According to LMBJ, AcScTeO6 in P312 (remark: doubtful) has a harmonic mean of the directional hole effective masses of 2.132 m_0.
According to DFT-LDA, InRbC2O6 in R-3 has a harmonic mean of the directional hole effective masses of 2.999 m_0.
According to r2SCAN meta-GGA, MgSr5Se4S2 in C2/m has a harmonic mean of the directional hole effective masses of 0.493 m_0 and a max. Γ phonon freq. (computed cell) of 239.2 1/cm.
At the r²SCAN+D3(BJ)-ATM level, YAlO3 in Imma (remark: doubtful) shows a harmonic mean of the directional hole effective masses of 1.020 m_0.
According to MS0, LiNaLa2Sr2S2Se4 in Amm2 has a harmonic mean of the directional hole effective masses of 1.131 m_0.
According to DFT-LDA, Cd2BaC3N6 in C2/m has a harmonic mean of the directional hole effective masses of 0.901 m_0.
According to DFT (PBEsol), Ag2LiCsBr4 in I222 has a harmonic mean of the directional hole effective masses of 0.726 m_0 and a max. Γ phonon freq. (computed cell) of 297.2 1/cm.
At the TASK level, PtZr2S3Se3 in P3m1 shows a harmonic mean of the directional hole effective masses of 1.234 m_0.
According to DFT-LDA, ZrZnIn2N4 in Pm has a harmonic mean of the directional hole effective masses of 0.394 m_0.
At the DFT (PBEsol) level, AlZnPTe in R3m shows a harmonic mean of the directional hole effective masses of 0.251 m_0, a Hill shear modulus of 33.60 GPa, an E_Hill of 86.27 GPa, a C11 of 118.9 GPa and a C12 of 43.57 GPa.
At the HSE06+D3(BJ) level, LuY2F3Br6 in C2/m (remark: doubtful) shows a harmonic mean of the directional hole effective masses of 1.276 m_0.
According to LAK, HgAg2Br2I2 in P1 has a harmonic mean of the directional hole effective masses of 0.635 m_0.
According to DFT-LDA, Al3GaTiO8 in Cm (remark: doubtful) has a harmonic mean of the directional hole effective masses of 3.599 m_0.
At the r2SCAN meta-GGA level, Na5F4Br in I4/m (remark: doubtful) shows a harmonic mean of the directional hole effective masses of 5.311 m_0.
According to DFT (PBEsol), Al2S2Se in I41md has a harmonic mean of the directional hole effective masses of 1.835 m_0, a Hill shear modulus of 19.59 GPa, an E_Hill of 48.00 GPa, a C11 of 70.41 GPa, a C12 of 10.21 GPa and a C13 of 13.33 GPa.
At the mBEEF level, Sn2Sb2Te5 in P-3m1 shows a harmonic mean of the directional hole effective masses of 0.108 m_0.
According to DFT (PBEsol), ScSb2SeS3Br in Cm has a harmonic mean of the directional hole effective masses of 0.488 m_0, a Hill shear modulus of 20.18 GPa, an E_Hill of 49.74 GPa, a max. Γ phonon freq. (computed cell) of 299.9 1/cm, an excess enthalpy over a mechanical mixture of C2/m ScSb2S4Br and C2/m ScSb2Se4Br of -7.000 meV per atom and a Hill-averaged Poisson ratio of 0.233.
At the DFT (PBEsol) level, Ag4Rb2KCsTe4 in I4mm (remark: doubtful) shows a harmonic mean of the directional hole effective masses of 0.332 m_0.
At the DFT (PBEsol) level, Na3LaAc2Te6 in C2/m shows a harmonic mean of the directional hole effective masses of 0.850 m_0, a Hill shear modulus of 15.34 GPa, an E_Hill of 38.78 GPa, a max. Γ phonon freq. (computed cell) of 145.2 1/cm, an excess enthalpy over a mechanical mixture of R-3m NaAcTe2 and R-3m NaLaTe2 of 1.698 meV per atom and a Hill-averaged Poisson ratio of 0.264.
At the MVS level, AlAuTe2 in I-42d shows a harmonic mean of the directional hole effective masses of 0.351 m_0.
At the AM05 level, Sn2Zn2Se3Te in Cm shows a harmonic mean of the directional hole effective masses of 0.246 m_0.
According to r2SCAN meta-GGA, MgCdPbSiPAs3 in P1 has a harmonic mean of the directional hole effective masses of 0.148 m_0, a max. Γ phonon freq. (computed cell) of 435.6 1/cm and an excess enthalpy over a mechanical mixture of P1 Mg2PbSiPAs3 and P1 Cd2PbSiPAs3 of 0.865 meV per atom.
At the v2-sregTM level, Mg3BeTeS3 in Cm (remark: doubtful) shows a harmonic mean of the directional hole effective masses of 0.582 m_0.
According to optPBE-vdW, Zn2AsBr in I-42d has a harmonic mean of the directional hole effective masses of 0.794 m_0, a Hill shear modulus of 12.62 GPa, an E_Hill of 33.81 GPa, a C11 of 43.94 GPa and a C12 of 29.70 GPa.